With PBEsol, we obtain for Te(111) surface (Pm-3m) (3.6 Å thick) a surface energy σ of 0.56 J/m².

With LDA, we obtain for HfNbCN(11-20) surface (R3m) (4.7 Å thick) a surface energy σ of 3.47 J/m².